Calculated properties

Within r²SCAN, hexagonal Co2Ge in P63/mmc is found to have a N(E) within ~0.2 eV of EF of 0.896 states/eV per atom.
Ca2IrZnC in P4/mmm (at 20 GPa) was studied in AM05, where its N(E) within ~0.2 eV of EF equals 0.439 states/eV per atom.
V2HfSiC4 in No. 156 (at 8 GPa) was studied in TPSS, where its N(E) within ~0.2 eV of EF equals 0.625 states/eV per atom.
Mg3Ag4Al in I4/mmm (on the lattice of Mg3Pd4Al) was studied in BLYP, where its N(E) within ~0.2 eV of EF equals 0.205 states/eV per atom.
ZnSc2LaN in No. 123 was studied in LDA (VWN), where its N(E) within ~0.2 eV of EF equals 0.863 states/eV per atom.
Within DFT-LDA, TaSi3C4 in Amm2 is found to have a N(E) within ~0.2 eV of EF of 0.260 states/eV per atom.
Within DFT-LDA, OsMnSi2 in No. 4 (at 12 GPa) is found to have a N(E) within ~0.2 eV of EF of 0.748 states/eV per atom and a maximum atom-resolved spin moment of 0.000 Bohr magnetons.
Within r2SCAN+SOC, Ag3Ta in No. 225 is found to have a N(E) within ~0.2 eV of EF of 0.435 states/eV per atom and a mean carrier speed at the Fermi energy of 4.273 10⁵ m/s.
Within GGA-PBEsol, V2BiRbO6 in No. 121 is found to have a N(E) within ~0.2 eV of EF of 0.400 states/eV per atom, a spin polarisation of the electronic states near the Fermi level of 1.96 % and a maximum atom-resolved spin moment of 0.306 Bohr magnetons.
LaY2RhPd2Al3 in Amm2 (+3% uniaxial strain along [001], other dimensions held) was studied in r²SCAN, where its N(E) within ~0.2 eV of EF equals 0.683 states/eV per atom.
Within vdW-DF-C09, CaBe2Ge2-type Ir2YSi2 (+2.4% uniaxial strain along [001], other dimensions held) is found to have a N(E) within ~0.2 eV of EF of 0.540 states/eV per atom.
Al4Ag in No. 166 was studied in DFT-LDA, where its N(E) within ~0.2 eV of EF equals 0.327 states/eV per atom.